* CsSrCO$_3$F in P$\bar{6}$m2, hexagonal, ε$_{biax}$ = +1.5% in the (11$\bar{2}$0) plane: r2SCAN meta-GGA softest optical mode frequency at q = 0 (negative if unstable) 85.63 cm⁻¹, average ε$_∞$ 2.421, n$_{avg}$ (long-wavelength limit, mean over directions) 1.556
* Cu$_5$Ga in Cmmm, orthorhombic: SevenNet-0 (machine-learned potential) softest optical mode frequency at q = 0 (negative if unstable) 103.8 cm⁻¹
* Cs$_2$PoCl$_6$ in Fm$\bar{3}$m, cubic: HISS calculated band gap 4.51 eV
* HfSi$_2$S$_6$ in P$\bar{3}$1m, trigonal: r2SCAN+D3(BJ) calculated density 3.955 g/cc, average nearest-neighbour interatomic distance 2.341 angstrom, cell length a 5.908 angstrom, c-axis length 5.930 angstrom, mean nearest-neighbour (NN) distance of silicon for a coordination number of 6 2.318 angstrom, mean nearest-neighbour (NN) distance of hafnium for a coordination number of 6 2.524 angstrom
* V$_2$Co$_3$ in I4/mmm, tetragonal, at 16 GPa: AM05 density of states within about 0.2 eV of the Fermi energy 0.973 states/eV per atom, degree of spin polarisation around E$_F$ -19.89 %, maximum spin magnetic moment on a single atom 1.007 μB
* W$_3$S$_8$O in Cmmm, orthorhombic, at 2 GPa: HSE06 hybrid DFT (remark: without LO-TO splitting) highest optical phonon frequency at Γ 532 cm⁻¹
* Si$_2$Ge$_3$C in Imm2, orthorhombic: r2SCAN meta-GGA (remark: without LO-TO splitting) highest optical phonon frequency at Γ 651 cm⁻¹
* Ba$_2$InO$_3$Br in P4/nmm, tetragonal, ε$_{biax}$ = -1% in the (001) plane: r2SCAN meta-GGA calculated min. direct gap 3.085 eV
* Sc$_2$TaAsO$_8$ in Cmmm, orthorhombic: DFT (PBEsol) (remark: without LO-TO splitting) highest optical phonon frequency at Γ 820 cm⁻¹
* BaHfPb$_2$O$_6$ in P4mm, tetragonal: r2SCAN meta-GGA E$_f$ -2.30 eV per atom
* Sc$_4$ZrO$_4$ in I4/m, tetragonal: SevenNet-0 (machine-learned potential) bulk modulus K 160 GPa
* Sn3HgS4 in Cmmm: r2SCAN meta-GGA calculated band gap 0.00 eV
* MgAgAuGeS4 in I-4: r2SCAN+D3(BJ) (remark: doubtful: it includes the strain energy of another functional's geometry) E$_f$ -0.61 eV per atom
* Pt$_2$ZrS$_4$Te$_2$ in P3m1, trigonal: r2SCAN+rVV10 bulk modulus K 41 GPa
* Co3RuPd4Si4 in I-42m: DFT (PBEsol) E$_f$ -0.54 eV per atom
* Ag$_2$Zn$_2$In$_2$TeSe$_5$ in P1, triclinic: HLE17 electron band mass 0.13 mₑ
* Y$_4$Bi$_3$Sb in Cmmm, orthorhombic: DFT (PBEsol) (remark: without LO-TO splitting) highest optical phonon frequency at Γ 172 cm⁻¹
* MgZn4S3Te2 in Imm2, -1% uniaxial strain along [100]: r2SCAN meta-GGA static dielectric constant 9.2
* Nb$_3$CrC$_4$ in Pm$\bar{3}$m, cubic: SCAN+rVV10 V/N 10.8 Å³ per atom
* BaPtSb in P$\bar{6}$m2, hexagonal: r2SCAN meta-GGA calculated density 8.426 g/cc, average nearest-neighbour interatomic distance 2.966 angstrom, cell length a 4.575 angstrom, c-axis length 4.938 angstrom, mean distance d$_{avg}$ of the 3 nearest atoms from the Sb site 2.641 angstrom [observed: a = 4.535, c = 4.884 Å (ordered AlB2 type)]
* Ti3InN in Pm-3m, +1% biaxial strain in the (001) plane: DFT-LDA softest optical mode frequency at q = 0 (negative if unstable) 166.4 cm⁻¹
* RbKNb$_2$O$_6$ in R3m, rhombohedral: DFT (PBEsol) calculated min. direct gap 2.298 eV
* Ta$_2$Ti$_2$GeSi in P4mm, tetragonal, +0.75% shear deformation between [110] and [001]: DFT (PBEsol) softest optical mode frequency at q = 0 (negative if unstable) 83.08 cm⁻¹
* TaWV$_2$S$_8$ in Pmm2, orthorhombic: PBEsol+DMFT maximum dynamically screened moment of a d shell in the paramagnetic state 0.766 μB, maximum instantaneous local moment of a d shell 1.908 μB, quasiparticle mass enhancement factor m*/m$_b$ 1.480
* Pt$_3$Cu in P6$_3$/mmc, hexagonal: WC density of states within about 0.2 eV of the Fermi energy 0.935 states/eV per atom
* Mn$_6$Bi$_3$SeS$_2$ in C2/m, monoclinic: r2SCAN meta-GGA mean nearest-neighbour (NN) distance of sulfur for a coordination number of 6 2.620 angstrom, mean nearest-neighbour (NN) distance of selenium for a coordination number of 6 2.700 angstrom
* LaCu$_2$Al in R$\bar{3}$m, rhombohedral: HSE06 hybrid DFT V/N 20.1 Å³ per atom
* Ti$_2$Al$_3$ in Fdd2, orthorhombic: PET-OMAD-S (machine-learned potential) (remark: without LO-TO splitting) highest optical phonon frequency at Γ 404 cm⁻¹
* TiMoZn$_4$ in F$\bar{4}$3m, cubic: r2SCAN meta-GGA calculated density 7.991 g/cc, average nearest-neighbour interatomic distance 2.598 angstrom, cell length a 6.958 angstrom, mean distance d$_{avg}$ of the 16 nearest atoms from the Ti site 2.917 angstrom
* HgZnSSe in R3m, rhombohedral, ε$_{biax}$ = -0.5% in the (0001) plane: PET-OMAD-S (machine-learned potential) V/N 23.6 Å³ per atom
* ordered TiSi$_{0.5}$Ge$_{1.5}$ in Amm2, orthorhombic, lattice parameters set to Mo$_2$SiGe$_3$ values: r2SCAN meta-GGA average nearest-neighbour interatomic distance 2.662 angstrom, mean distance d$_{avg}$ of the 10 nearest atoms from the Ti site 2.689 angstrom
* Be1 K1 P2 Rb3 in R3m: r2SCAN meta-GGA calculated density 2.467 g/cc, average nearest-neighbour interatomic distance 2.793 angstrom, cell length a 5.794 angstrom, c-axis length 25.46 angstrom, mean nearest-neighbour (NN) distance of rubidium for a coordination number of 4 3.487 angstrom, mean nearest-neighbour (NN) distance of potassium for a coordination number of 4 3.493 angstrom